Relaxed structures from a DFT study of these cases:
- an N vacancy with added 2 H near the interface of Si3N4 on Si(001)
- an N vacancy near the interface of Si3N4 on Si(001)

They can include metastable forms and reference structures, such as a clean host or a free molecule. Learned potentials proposed many of the starting structures, and made any amorphous part.

A periodic cell (H20N71Si163, charge +3), relaxed in HSE06:
254
Lattice="11.5491 0 0 0 11.5491 0 0.5542 0.4135 28.1478" pbc="T T T"
H 7.208 2.509 0.004
N 6.87 3.477 0.034
N 11.42 4.999 0.075
Si 6.63 8.874 0.198
N 6.561 10.556 0.19
H 0.139 5.948 0.3
N 4.054 3.897 0.441
N 4.146 0.162 0.59
Si 9.716 0.423 0.863
Si 9.96 4.508 0.987
Si 9.783 8.417 1.037
Si 2.49 3.456 1.142
Si 5.648 3.76 1.219
Si 2.533 11.512 1.27
Si 2.823 7.72 1.375
Si 5.627 11.37 1.457
Si 5.213 7.787 1.638
Si 9.978 2.348 2.243
Si 2.136 5.648 2.354
Si 9.793 6.339 2.392
Si 5.891 5.754 2.542
Si 9.64 10.177 2.518
Si 5.984 1.89 2.592
Si 2.157 9.636 2.606
Si 2.268 1.812 2.713
Si 5.705 9.657 2.989
Si 8.031 2.158 3.731
Si 0.199 6.039 3.718
Si 0.206 2.148 3.806
Si 7.882 6.035 3.784
Si 0.101 9.884 3.8
Si 3.964 5.756 3.904
Si 7.824 9.847 3.98
Si 4.141 1.933 4.068
Si 3.818 9.738 4.257
Si 0.178 4.107 5.126
Si 7.922 4.073 5.126
Si 0.159 7.921 5.149
Si 0.159 0.233 5.21
Si 7.887 0.279 5.235
Si 7.845 7.88 5.246
Si 4.033 3.924 5.32
Si 3.934 7.693 5.325
Si 3.99 0.136 5.51
Si 9.817 4.069 6.521
Si 9.798 0.198 6.605
Si 2.051 4.042 6.575
Si 6.009 4.046 6.564
Si 5.916 7.849 6.595
Si 2.007 7.854 6.617
Si 9.797 7.868 6.553
Si 1.999 0.225 6.7
Si 6.002 0.206 6.687
Si 9.792 2.169 7.918
Si 9.789 5.966 7.931
Si 9.787 9.786 7.94
Si 2.017 2.175 7.996
Si 5.957 2.168 7.981
Si 2.032 5.948 7.961
Si 5.946 5.95 7.956
Si 2.051 9.786 7.963
Si 5.953 9.774 7.962
Si 3.986 2.187 9.293
Si 7.887 2.183 9.311
Si 11.66 2.185 9.347
Si 3.985 5.989 9.278
Si 7.864 5.98 9.302
Si 11.684 5.965 9.325
Si 3.999 9.806 9.29
Si 7.863 9.769 9.322
Si 11.697 9.779 9.328
Si 3.988 0.216 10.581
Si 7.862 0.215 10.583
Si 11.693 0.206 10.602
Si 3.965 4.108 10.671
Si 7.848 4.104 10.702
Si 11.673 4.103 10.727
Si 3.985 7.886 10.68
Si 7.846 7.857 10.72
Si 11.704 7.861 10.715
Si 2.071 0.245 11.938
Si 5.921 0.268 11.9
Si 9.774 11.715 11.931
Si 5.882 4.136 12.025
Si 2.064 4.135 12.067
Si 9.757 4.126 12.078
Si 9.778 7.841 12.069
Si 2.083 7.887 12.094
Si 5.888 7.883 12.071
Si 9.774 2.1 13.226
Si 2.089 2.159 13.309
Si 5.84 2.175 13.284
Si 9.772 9.812 13.316
Si 2.037 9.903 13.318
Si 5.936 9.921 13.254
Si 5.841 5.979 13.525
Si 2.088 5.993 13.56
Si 9.775 5.997 13.556
Si 7.824 2.081 14.481
Si 11.679 2.072 14.565
Si 7.838 9.809 14.628
Si 4.01 10.083 14.553
Si 3.963 2.276 14.732
Si 11.662 9.832 14.697
Si 7.783 5.967 14.863
Si 11.72 5.977 14.959
Si 3.967 6.011 15.053
Si 7.823 11.777 15.882
Si 7.917 3.862 15.955
Si 4.048 8.282 15.963
Si 11.598 11.78 16.002
Si 3.926 0.376 16.066
Si 11.695 3.839 16.065
Si 7.719 7.98 16.127
Si 11.776 8.025 16.224
Si 3.943 3.933 16.469
H 9.575 9.877 17.229
Si 5.957 0.314 17.255
Si 9.633 0.756 17.259
Si 9.777 3.236 17.26
Si 9.683 8.374 17.294
Si 1.933 0.291 17.387
Si 6.169 3.466 17.413
Si 5.853 8.681 17.419
Si 2.257 8.751 17.366
Si 1.79 3.36 17.689
N 6.212 1.811 18.245
N 5.963 10.327 18.156
N 1.991 10.299 18.266
N 1.626 1.693 18.476
N 2.691 7.528 18.538
N 6.72 4.564 18.76
N 5.564 7.664 18.805
H 5.182 10.305 18.814
N 9.804 4.1 18.854
N 1.327 4.576 18.912
H 11.508 7.254 18.941
N 3.988 5.258 19.313
H 6.397 7.316 19.263
Si 4.113 6.996 19.38
Si 9.912 11.213 19.36
Si 1.305 7.388 19.543
Si 8.24 4.281 19.605
Si 9.771 8.696 19.619
N 11.028 9.909 19.575
Si 11.333 4.303 19.742
H 7.709 10.183 19.663
Si 1.183 10.172 19.817
Si 6.378 2.034 19.911
Si 5.423 4.57 19.897
Si 0.783 1.409 20.02
H 5.051 3.068 20.068
N 10.663 0.908 20.191
Si 2.471 4.955 20.189
N 8.61 10.098 20.152
H 10.074 1.717 20.34
N 7.678 2.869 20.534
N 0.478 2.962 20.619
N 1.598 8.766 20.586
H 5.478 11.625 20.603
N 1.726 6.359 20.799
N 1.558 11.55 20.82
N 5.76 0.951 21.024
N 9.277 7.819 21.046
N 8.387 5.172 21.09
N 4.137 7.207 21.184
H 6.07 8.651 21.154
N 10.944 5.096 21.271
N 5.749 5.047 21.498
Si 2.541 7.72 21.529
H 6.624 5.553 21.605
N 3.133 4.365 21.685
Si 9.633 6.198 21.731
Si 8.302 9.154 21.77
N 6.556 9.112 21.922
Si 11.227 3.496 22.015
Si 8.289 3.676 21.957
Si 4.3 5.676 22.14
N 3.119 1.604 22.287
N 9.731 2.772 22.283
N 4.231 10.908 22.313
Si 2.561 11.514 22.264
Si 4.741 1.069 22.425
H 11.626 8.784 22.569
Si 2.527 3.139 22.751
H 10.991 11.537 22.85
Si 5.412 9.877 22.998
N 11.361 7.971 23.111
N 2.458 8.14 23.114
N 0.838 3.078 23.163
N 8.987 9.509 23.314
N 9.333 6.421 23.459
N 7.985 3.825 23.663
Si 9.095 2.412 23.846
N 2.012 10.847 23.806
N 8.231 0.922 23.905
N 5.41 1.74 23.862
N 4.285 5.921 23.854
Si 9.877 8.064 23.913
N 10.861 11.512 23.858
Si 1.182 7.436 23.968
N 1.451 5.795 24.061
H 4.486 7.892 24.19
N 3.139 3.492 24.29
N 4.542 8.911 24.337
Si 2.656 9.316 24.31
N 6.269 10.655 24.261
Si 9.227 11.061 24.267
H 0.683 5.274 24.483
Si 8.425 5.31 24.502
Si 6.654 0.766 24.585
Si 2.897 5.157 24.718
Si 12.015 2.769 24.792
Si 0.749 11.557 24.826
N 7.075 6.271 24.9
N 10.302 2.56 24.97
Si 4.463 2.695 25.049
Si 5.536 5.584 24.994
N 1.514 8.451 25.362
N 1.281 1.499 25.526
Si 5.705 9.663 25.536
N 10.162 8.382 25.616
N 5.249 4.068 25.729
N 11.97 4.104 25.856
N 8.808 10.789 25.928
N 9.125 4.851 26.017
Si 10.336 3.707 26.22
N 11.903 10.705 26.19
N 6.57 0.94 26.293
N 3.91 1.653 26.303
Si 11.73 9.031 26.325
N 2.85 5.286 26.444
N 7.017 8.748 26.394
Si 8.873 9.183 26.447
N 5.202 6.461 26.525
Si 6.8 6.985 26.491
N 4.665 10.452 26.577
Si 4.999 0.553 27.038
Si 2.295 1.699 26.957
Si 4.463 4.988 27.046
Si 1.435 4.557 27.138
Si 8.006 11.88 27.139
H 4.109 9.915 27.232
H 10.296 3.16 27.576
Si 8.612 5.01 27.709
N 7.812 6.508 27.731
N 2.076 3.172 27.917
Si 12.003 11.068 27.882
N 9.045 1.29 27.953
N 2.031 11.88 28.015
H 8.397 7.241 28.12
H 3.036 8.327 28.08
N 8.894 8.931 28.135
N 11.651 9.231 28.069

A periodic cell (H20N71Si163, charge +2, net moment 1 μB), relaxed in HSE06:
254
Lattice="11.5491 0 0 0 11.5491 0 0.5542 0.4135 28.1478" pbc="T T T"
N 6.859 3.518 0.033
N 11.398 5.017 0.086
Si 6.576 8.922 0.086
N 6.573 10.604 0.175
H 0.083 5.987 0.255
N 4.036 3.958 0.476
N 4.16 0.182 0.607
Si 9.728 0.436 0.841
Si 9.93 4.537 0.985
Si 9.729 8.448 0.987
Si 2.48 3.476 1.162
Si 5.641 3.793 1.222
Si 2.547 11.511 1.271
Si 2.817 7.723 1.359
Si 5.646 11.389 1.454
Si 5.209 7.814 1.582
Si 9.975 2.359 2.235
Si 2.122 5.661 2.36
Si 9.773 6.37 2.382
Si 5.888 5.789 2.529
Si 9.634 10.185 2.502
Si 5.989 1.909 2.588
Si 2.163 9.632 2.606
Si 2.272 1.811 2.716
Si 5.715 9.656 2.966
Si 8.036 2.156 3.732
Si 0.182 6.046 3.714
Si 0.205 2.146 3.803
Si 7.877 6.041 3.784
Si 0.098 9.874 3.787
Si 3.963 5.761 3.898
Si 7.827 9.838 3.972
Si 4.147 1.928 4.07
Si 3.834 9.727 4.247
Si 0.179 4.104 5.124
Si 7.928 4.071 5.126
Si 0.161 0.22 5.204
Si 7.891 0.267 5.233
Si 0.161 7.917 5.153
Si 4.042 3.922 5.315
Si 3.943 7.686 5.329
Si 7.852 7.876 5.253
Si 4 0.121 5.508
Si 9.823 4.054 6.526
Si 9.804 0.177 6.607
Si 2.057 4.028 6.573
Si 6.017 4.029 6.566
Si 2.014 7.837 6.621
Si 5.925 7.832 6.603
Si 9.805 7.852 6.563
Si 2.006 0.2 6.697
Si 6.01 0.184 6.69
Si 9.803 2.147 7.921
Si 9.804 5.945 7.943
Si 5.97 2.146 7.982
Si 2.029 2.152 7.992
Si 2.044 5.927 7.969
Si 5.961 5.928 7.963
Si 2.06 9.762 7.974
Si 5.964 9.751 7.973
Si 9.798 9.764 7.953
Si 4 2.154 9.293
Si 7.9 2.15 9.317
Si 7.878 5.947 9.315
Si 11.699 5.931 9.343
Si 4.001 5.956 9.285
Si 7.874 9.736 9.337
Si 11.708 9.741 9.348
Si 4.01 9.772 9.302
Si 11.676 2.15 9.351
Si 4.005 0.183 10.588
Si 7.878 0.181 10.595
Si 11.71 0.171 10.617
Si 3.987 4.07 10.676
Si 7.866 4.066 10.713
Si 11.695 4.06 10.742
Si 4.004 7.846 10.694
Si 7.86 7.819 10.737
Si 11.717 7.819 10.746
Si 5.936 0.222 11.912
Si 9.79 11.67 11.947
Si 2.094 0.203 11.951
Si 5.901 4.086 12.038
Si 2.093 4.084 12.08
Si 9.776 4.072 12.093
Si 2.111 7.835 12.117
Si 5.905 7.831 12.095
Si 9.784 7.786 12.102
Si 9.79 2.048 13.251
Si 2.124 2.11 13.332
Si 5.861 2.124 13.301
Si 9.79 9.767 13.339
Si 2.076 9.859 13.329
Si 5.96 9.873 13.27
Si 2.12 5.929 13.583
Si 5.861 5.916 13.551
Si 9.783 5.925 13.588
Si 7.837 2.002 14.507
Si 11.709 2.034 14.575
Si 4.045 10.026 14.583
Si 7.854 9.746 14.657
Si 11.7 9.784 14.695
Si 3.998 2.204 14.765
Si 7.788 5.854 14.911
Si 11.746 5.925 14.971
Si 3.999 5.925 15.093
Si 7.835 11.712 15.927
Si 7.877 3.732 16.035
Si 4.088 8.206 15.971
Si 11.654 11.733 15.995
Si 3.991 0.312 16.117
Si 11.701 3.796 16.085
Si 7.758 7.888 16.132
Si 11.833 7.981 16.221
Si 3.968 3.819 16.538
Si 9.692 0.699 17.235
H 9.622 9.822 17.175
Si 9.785 3.163 17.279
Si 9.738 8.32 17.262
Si 5.896 8.554 17.431
Si 2.314 8.702 17.383
Si 6.002 11.741 17.375
Si 1.979 11.803 17.4
Si 6.169 3.242 17.574
Si 1.792 3.319 17.712
N 6.054 10.174 18.185
N 2.069 10.261 18.272
N 6.226 1.579 18.497
N 1.636 1.655 18.483
N 2.725 7.467 18.544
N 6.699 4.42 18.818
N 5.595 7.519 18.79
N 9.784 3.986 18.888
N 1.31 4.536 18.925
H 11.545 7.249 18.965
H 5.405 10.145 18.967
N 3.971 5.162 19.33
H 6.419 7.187 19.274
Si 9.997 11.178 19.314
Si 4.135 6.892 19.39
N 11.117 9.877 19.535
Si 8.211 4.146 19.648
Si 1.347 7.366 19.569
Si 9.862 8.659 19.569
H 7.811 10.139 19.571
Si 11.321 4.245 19.757
Si 1.258 10.156 19.827
Si 5.374 4.406 19.942
Si 0.807 1.376 20.041
H 5.014 2.909 20.12
N 8.718 10.087 20.052
N 10.691 0.865 20.201
Si 6.41 1.705 20.214
Si 2.455 4.907 20.219
H 10.09 1.662 20.366
N 7.654 2.756 20.637
N 0.494 2.926 20.645
N 1.672 8.746 20.585
N 1.752 6.336 20.82
N 1.612 11.55 20.821
H 3.993 10.159 20.922
N 9.302 7.788 20.981
N 8.381 5.106 21.087
N 4.177 7.133 21.18
H 6.108 8.601 21.19
N 10.945 5.063 21.271
N 5.958 0.641 21.49
N 5.732 4.947 21.523
H 6.606 5.462 21.584
Si 2.602 7.703 21.554
N 3.114 4.314 21.718
Si 9.624 6.168 21.709
Si 8.386 9.179 21.665
N 6.663 9.295 21.686
N 4.023 10.398 21.909
Si 11.244 3.471 22.039
Si 8.287 3.642 22.004
Si 4.302 5.624 22.16
Si 2.679 11.475 22.244
N 3.239 1.573 22.333
N 9.749 2.766 22.321
Si 5.712 10.597 22.323
Si 4.957 1.829 22.362
H 11.63 8.752 22.528
Si 2.527 3.093 22.806
H 11.049 11.553 22.832
N 11.332 7.933 23.045
N 2.44 8.072 23.131
N 0.839 3.02 23.191
N 9.019 9.544 23.234
N 9.294 6.431 23.426
N 8.002 3.827 23.699
N 2.12 10.846 23.811
N 10.917 11.522 23.839
N 8.242 0.939 23.89
Si 9.111 2.418 23.883
N 4.264 5.886 23.861
Si 1.137 7.41 23.948
Si 9.861 8.077 23.86
N 5.476 1.965 23.978
N 6.095 10.809 24.016
N 1.404 5.765 24.069
H 4.457 7.927 24.23
Si 9.265 11.089 24.227
N 3.119 3.497 24.344
Si 2.687 9.249 24.331
H 0.654 5.253 24.529
Si 8.403 5.335 24.502
Si 6.641 0.836 24.554
Si 2.865 5.172 24.733
N 4.327 8.824 24.682
Si 12.013 2.746 24.832
Si 0.827 11.544 24.802
N 7.048 6.294 24.889
N 10.301 2.547 25.021
Si 5.502 5.631 25.023
Si 4.466 2.78 25.148
N 1.415 8.433 25.324
Si 5.584 9.749 25.314
N 1.313 1.493 25.546
N 10.116 8.403 25.563
N 5.232 4.144 25.81
N 11.967 4.092 25.883
N 8.818 10.822 25.881
N 9.126 4.885 26.014
Si 10.326 3.729 26.238
N 11.921 10.712 26.167
N 6.6 0.967 26.267
N 6.994 8.83 26.286
Si 11.683 9.04 26.281
N 3.929 1.721 26.376
Si 8.827 9.209 26.379
N 2.824 5.325 26.468
N 5.186 6.526 26.546
Si 6.771 7.069 26.452
N 4.75 10.565 26.524
Si 5.039 0.605 27.05
Si 2.304 1.715 26.985
H 4.051 10.012 27
Si 4.441 5.075 27.085
Si 8.025 11.907 27.104
Si 1.424 4.574 27.16
H 10.266 3.216 27.606
Si 8.585 5.066 27.692
N 7.788 6.565 27.69
N 9.064 1.309 27.931
N 2.06 3.19 27.949
Si 12.005 11.067 27.856
N 11.608 9.242 28.036
N 2.036 11.882 28.025
H 7.756 2.966 28.143
H 8.376 7.292 28.086
H 3.003 8.325 28.074
N 8.852 8.97 28.076

A periodic cell (H20N71Si163, charge +2, net moment 1 μB), relaxed in HSE06:
254
Lattice="11.5491 0 0 0 11.5491 0 0.5542 0.4135 28.1478" pbc="T T T"
H 7.192 2.505 0.004
N 6.854 3.473 0.037
N 11.397 4.987 0.083
Si 6.62 8.865 0.17
N 6.564 10.545 0.192
H 0.114 5.939 0.297
N 4.035 3.92 0.464
N 4.143 0.125 0.596
Si 9.71 0.41 0.841
Si 9.937 4.502 0.993
Si 9.77 8.408 1.015
Si 2.476 3.451 1.154
Si 5.635 3.758 1.224
Si 2.53 11.491 1.276
Si 2.823 7.705 1.383
Si 5.63 11.353 1.457
Si 5.215 7.78 1.631
Si 9.971 2.332 2.236
Si 2.128 5.638 2.366
Si 9.787 6.335 2.393
Si 5.89 5.748 2.547
Si 9.642 10.164 2.507
Si 5.978 1.879 2.588
Si 2.158 9.619 2.617
Si 2.269 1.796 2.716
Si 5.713 9.642 2.99
Si 8.028 2.143 3.729
Si 0.192 6.03 3.724
Si 0.203 2.134 3.803
Si 7.881 6.026 3.79
Si 0.099 9.868 3.801
Si 3.964 5.745 3.91
Si 7.832 9.832 3.979
Si 4.142 1.919 4.072
Si 3.827 9.724 4.26
Si 0.182 4.092 5.127
Si 7.928 4.059 5.128
Si 0.163 0.219 5.211
Si 7.893 0.264 5.236
Si 0.162 7.909 5.157
Si 4.04 3.911 5.325
Si 3.942 7.681 5.332
Si 7.853 7.868 5.254
Si 3.999 0.121 5.515
Si 9.824 4.053 6.525
Si 9.805 0.184 6.61
Si 2.057 4.028 6.579
Si 6.018 4.03 6.57
Si 2.016 7.842 6.622
Si 5.926 7.836 6.604
Si 9.805 7.854 6.563
Si 2.007 0.209 6.702
Si 6.011 0.19 6.692
Si 9.805 2.155 7.924
Si 9.803 5.948 7.938
Si 9.799 9.773 7.948
Si 2.03 2.159 8
Si 5.972 2.152 7.989
Si 2.045 5.934 7.966
Si 5.961 5.934 7.964
Si 2.063 9.772 7.971
Si 5.967 9.759 7.972
Si 4.001 2.17 9.3
Si 7.903 2.166 9.32
Si 11.7 5.949 9.333
Si 4 5.973 9.285
Si 7.88 5.963 9.311
Si 4.013 9.79 9.299
Si 7.878 9.754 9.333
Si 11.711 9.764 9.338
Si 11.676 2.169 9.354
Si 4.008 0.2 10.591
Si 7.883 0.199 10.595
Si 11.709 0.191 10.614
Si 3.987 4.092 10.68
Si 7.872 4.087 10.712
Si 11.704 4.087 10.736
Si 7.866 7.84 10.73
Si 11.716 7.845 10.725
Si 4.003 7.869 10.69
Si 2.091 0.229 11.947
Si 5.943 0.249 11.911
Si 9.794 11.694 11.949
Si 5.905 4.12 12.034
Si 2.094 4.115 12.088
Si 9.789 4.112 12.082
Si 9.795 7.828 12.088
Si 2.098 7.866 12.099
Si 5.91 7.864 12.081
Si 9.813 2.088 13.23
Si 2.13 2.135 13.332
Si 5.874 2.16 13.292
Si 9.782 9.795 13.348
Si 2.043 9.882 13.317
Si 5.966 9.901 13.264
Si 5.875 5.96 13.537
Si 2.118 5.98 13.577
Si 9.805 5.975 13.568
Si 7.864 2.075 14.48
Si 4.022 10.059 14.535
Si 11.715 2.044 14.578
Si 7.849 9.794 14.67
Si 11.685 9.81 14.719
Si 4.011 2.246 14.759
Si 7.818 5.949 14.879
Si 11.749 5.966 14.977
Si 4.005 6.003 15.067
Si 7.836 0.243 15.889
Si 7.935 3.841 15.973
Si 4.09 8.285 15.965
Si 11.621 11.76 16.025
Si 3.968 0.319 16.07
Si 11.725 3.817 16.07
Si 7.742 7.946 16.157
Si 11.802 8.011 16.255
Si 3.984 3.924 16.482
H 9.595 9.846 17.203
Si 5.981 0.274 17.291
Si 9.65 0.702 17.283
Si 9.807 3.185 17.252
Si 9.708 8.349 17.34
Si 1.98 0.262 17.387
Si 6.191 3.435 17.445
Si 2.317 8.719 17.383
Si 5.87 8.656 17.456
Si 1.828 3.341 17.691
N 6.056 10.279 18.149
N 6.167 1.783 18.254
N 2.065 10.274 18.262
N 1.683 1.679 18.473
N 2.755 7.482 18.547
N 6.76 4.542 18.797
N 5.633 7.527 18.769
H 6.837 10.242 18.81
N 9.842 4.046 18.858
N 1.351 4.544 18.918
H 6.406 6.878 18.873
H 11.568 7.207 18.905
N 4.02 5.164 19.355
Si 4.174 6.903 19.384
Si 9.91 11.148 19.404
Si 1.347 7.358 19.531
N 11.103 9.887 19.509
Si 8.283 4.272 19.575
Si 9.79 8.727 19.666
Si 11.367 4.281 19.751
Si 1.233 10.152 19.799
Si 6.056 2.165 19.924
Si 0.837 1.384 20.013
H 10.191 1.759 20.041
Si 5.406 4.353 19.973
N 10.711 0.899 20.132
Si 2.489 4.919 20.206
N 8.718 10.095 20.212
N 7.716 2.761 20.526
H 8.326 1.949 20.571
N 0.496 2.934 20.632
N 1.636 8.739 20.572
N 1.748 6.332 20.799
N 1.611 11.541 20.809
H 4.304 10.41 20.999
H 6.037 11.574 21.029
N 5.706 0.978 21.084
N 8.391 5.147 21.063
N 9.31 7.791 21.055
H 6.142 8.664 21.07
N 4.169 7.143 21.191
N 10.945 5.066 21.276
N 5.787 4.999 21.548
H 6.532 5.686 21.511
Si 2.582 7.696 21.517
N 3.112 4.33 21.725
Si 9.632 6.189 21.719
Si 8.338 9.213 21.689
N 6.578 9.116 21.875
Si 11.207 3.461 22.011
Si 8.25 3.723 21.991
N 4.07 10.44 21.987
Si 4.31 5.623 22.153
Si 2.661 11.485 22.227
N 3.156 1.579 22.333
Si 4.872 1.856 22.313
N 9.685 2.775 22.28
H 11.618 8.7 22.484
Si 2.489 3.103 22.789
H 11.022 11.516 22.837
Si 5.383 9.791 22.926
N 11.345 7.944 23.099
N 2.445 8.072 23.111
N 0.799 3.036 23.182
N 8.974 9.509 23.302
N 9.307 6.406 23.452
N 7.963 3.825 23.689
Si 9.064 2.397 23.846
N 2.11 10.842 23.801
N 10.895 11.495 23.846
N 8.212 0.898 23.887
N 5.427 1.825 23.947
N 4.26 5.894 23.87
Si 9.852 8.065 23.878
Si 1.157 7.397 23.952
N 1.413 5.757 24.077
H 4.471 7.845 24.194
N 6.146 10.673 24.193
Si 9.242 11.045 24.243
N 3.11 3.473 24.331
N 4.533 8.867 24.322
Si 2.653 9.266 24.279
H 0.648 5.241 24.508
Si 8.406 5.319 24.509
Si 6.616 0.754 24.556
Si 2.869 5.143 24.732
Si 11.98 2.733 24.811
Si 0.802 11.532 24.802
N 7.048 6.266 24.913
N 10.264 2.537 24.982
Si 5.506 5.586 25.014
Si 4.451 2.71 25.115
N 1.501 8.422 25.341
N 1.279 1.48 25.537
Si 5.668 9.661 25.496
N 10.154 8.37 25.592
N 5.217 4.091 25.786
N 11.942 4.067 25.879
N 8.813 10.783 25.91
N 9.109 4.856 26.022
Si 10.301 3.692 26.226
N 11.932 10.683 26.167
N 6.555 0.881 26.278
N 3.903 1.644 26.344
Si 11.723 9.013 26.297
N 7.005 8.759 26.37
Si 8.869 9.175 26.421
N 2.815 5.295 26.463
N 5.171 6.492 26.536
Si 6.775 6.998 26.49
N 4.643 10.425 26.573
Si 4.988 0.518 27.041
Si 2.284 1.687 26.974
Si 1.411 4.543 27.149
Si 4.429 5.026 27.072
Si 7.999 11.86 27.121
H 4.087 9.875 27.216
H 10.237 3.158 27.585
Si 8.59 5.012 27.71
N 7.784 6.509 27.731
N 9.028 1.276 27.945
N 2.062 3.163 27.932
Si 11.997 11.049 27.858
N 11.636 9.219 28.047
N 2.02 11.866 28.028
H 8.378 7.238 28.114
H 3.026 8.312 28.091
N 8.884 8.919 28.112
